Calculated properties

| compound | symmetry | case | method | remark | result |
|---|---|---|---|---|---|
| Cu | Fm-3m | under a constant hydrostatic tension of 2 GPa, in shear on (111) along [11-2], other stresses relaxed, stress and strain counted from the hydrostatic state | r2SCAN | - | stiffness of the softest long-wavelength acoustic wave (at 10.5% shear strain) 12.2 GPa |
| electron-impact polar dissociation of PO gas to O⁻ + P⁺ | - | - | CCSD(T)//ωB97X-D3(BJ) | not checked against measurements | thermochemical threshold energy at 0 K 15.08 eV |
| a-Al3O3N | - | one H2 molecule, at one cell's bottleneck, in a ring of 5 Al, 1 N and 4 O atoms, centred 1.87 Å from the nearest atom of the undisturbed glass, closest contact H to O 2.02 Å | PBE0-D3(BJ) on r²SCAN+rVV10 geometries | not checked against measurements; a learned potential made the glass; bonds of the glass change; for the intact gas, which may also react with the glass | barrier to permeation (highest point of the easiest path through the glass, relative to the free gas) 1.57 eV; barrier to diffusion (highest point of the easiest path through the glass, relative to the lowest site) 1.10 eV |
| Al | Fm-3m | fluorine interstitial at an edge dislocation with Burgers vector b = 1/2⟨110⟩, Burgers vector 1/2⟨110⟩, line along ⟨112⟩, glide plane (111), one defect per 9.8 Å of line | RPBE on PBEsol geometries | the same calculation in r2SCAN missed its lab check | binding energy to the dislocation (positive if they attract) 0.67 eV |
| Ti(NMe2)4 adsorbed on amorphous InGaZnO4 with 6.9 OH per nm² | - | coverage 0.86 per nm², intact | rev-vdW-DF2//r²SCAN+rVV10 | not checked against measurements; one small patch, and a learned potential made the glass; the surface is metastable, as it has a lower form | adsorption energy (negative if bound) -1.88 eV |
| amorphous In-Ga-Zn oxide (In:Ga:Zn = 2:1:2) | - | O atom (bonded to 1 Ga and 2 Zn; 3.18 Å from the defect) at an O vacancy (charge 0; the missing O was bonded to 2 In and 2 Zn; nearest metals Zn at 1.8 Å, In at 1.9 Å, Zn at 2.2 Å, In at 2.5 Å and In at 2.9 Å) | r2SCAN | not checked against measurements; a learned potential made the glass; it may ionize in a larger cell; with the core hole its sign may differ | initial-state O 1s binding-energy shift (relative to its element's mean in the defect-free film) 0.35 eV; initial-state O 1s binding-energy shift (relative to the same atom without the defect) -0.01 eV |
| tetragonal (P42/nmc) HfO2 with Gd on 6.25% of the cation sites and compensating vacancies on 1.56% of the O sites | - | clamped to the polar phase's (001) plane at +2% biaxial strain, in its own lowest orientation, one quasi-random Hf30Gd2O63 cell | PBEsol | not checked against measurements; the tetragonal cell is distorted, and is tetragonal only on average | shortest edge of the pseudocubic cell 5.078 Å; middle edge of the pseudocubic cell 5.137 Å; longest edge of the pseudocubic cell 5.352 Å |
| a-SiBCN containing 8 at.% H (Si28B24N54C8H10 cell) | - | reaction Si-N + NH3 → Si-NH2 + H-N of one molecule with one Si-N bond, at one 1.71 Å bond picked for a low transition state, with the attacked Si bonded to 2 N and 1 C, and the leaving N to 3 Si at angles of 112° and 114° to the bond | r²SCAN on r²SCAN+rVV10 geometries | not checked against measurements; the glass is a bond-switching model; this glass's gap and easiest reactions may be those of defects | energy of the molecule beside the bond before it reacts (relative to the free gas and the empty glass) -1.61 eV |